Calculated properties

DFT-HSE06 predicts that MgMo₂O₂(PO₄)₂ in P1̄, #2 has a calculated band gap of 1.53 eV.
DFT-r2SCAN predicts that WRu₂Ir in Cmcm, #63 has an energy of formation of -0.24 eV per atom.
r2SCAN+rVV10 shifted to the HSE06 gap gives AcSbBr₆ in C2/m, #12 a refractive index at 589 nm (along b) of 2.19, a refractive index at 589 nm (at 52° from a) of 2.28 and a refractive index at 589 nm (at 36° from c) of 2.35.
DFT-r2SCAN gives Y₂Rh₃Si in R3̄m, #166 a field gradient Vzz (Y) of 4.67 ×10²¹ V/m², a field gradient's asymmetry (Y) of 0.00, a field gradient Vzz (Rh) of 10.1 ×10²¹ V/m², a field gradient's asymmetry (Rh) of 0.78, a field gradient Vzz (Si) of -2.63 ×10²¹ V/m² and a field gradient's asymmetry (Si) of 0.00.
DFT-r2SCAN gives KH₂PO₃S in Cm, #8 an energy above hull of 0.0 meV/atom, a cohesive energy of 4.18 eV/atom and a density of 2.20 g/cm³.
DFT-r2SCAN gives Sr₂ZrIrO₆ in Fm3̄m, #225 a mean Bader basin volume (Sr) of 16.6 Å³, a mean Bader basin volume (Zr) of 9.6 Å³, a mean Bader basin volume (Ir) of 11.5 Å³ and a mean Bader basin volume (O) of 12.9 Å³.
r2SCAN+rVV10 predicts that K₂PaNp₂Se₆ in C2/m, #12 has an electron density of states mass of 2.4 m_e, an effective density of conduction states at 300 K of 9.5e+19 per cm³, a distance to the next conduction band of its spin of 0.03 eV, a hole density of states mass of 20 m_e, an effective density of valence states at 300 K of 2.2e+21 per cm³ and a distance to the next valence band of its spin of 0.58 eV.
DFT-r2SCAN gives Y₂Ag₂Zn in P4/mbm, #127 an energy of formation of -0.24 eV per atom.
r2SCAN+rVV10 predicts that HgCdTe2 in R3m has a bulk modulus of 43 GPa.
DFT-r2SCAN predicts that La₂Ni₃PtSi₄ in P4̄m2, #115 has a mean Bader charge (La) of 1.53 e, a mean Bader charge (Ni) of -0.59 e, a mean Bader charge (Pt) of -1.57 e and a mean Bader charge (Si) of 0.07 e.
r2SCAN+rVV10 predicts that Cs₂PdSe₈ in I4₁/acd, #142 has a distance to the next valence band of 0.00 eV.
r2SCAN+rVV10 predicts that PtAu₂In₂Bi₂ in C2/m, #12 has an elastic constant (C46) of 8.1 GPa.
DFT-r2SCAN gives Nb3Cu3C in Fd-3m a field gradient Vzz (Nb) of -14.3 ×10²¹ V/m², a field gradient's asymmetry (Nb) of 0.07, a quadrupole coupling size (Nb) of 111 MHz, a highest NQR line (Nb) of 18.5 MHz, a field gradient Vzz (C) of -0.06 ×10²¹ V/m² and a field gradient's asymmetry (C) of 0.00.
DFT-r2SCAN predicts that CaMgRh in P-62m has a mean Bader basin volume (Ca) of 14.1 Å³, a mean Bader basin volume (Mg) of 8.1 Å³ and a mean Bader basin volume (Rh) of 40.5 Å³.
DFT-r2SCAN predicts that Cd₆PdO₈ in Fm3̄m, #225 has an energy of formation of -1.13 eV per atom.
DFT-r2SCAN gives Mg2CdZnS4 in I-42m a mean Bader charge (Mg) of 1.68 e, a mean Bader charge (Cd) of 0.93 e, a mean Bader charge (Zn) of 0.97 e and a mean Bader charge (S) of -1.31 e.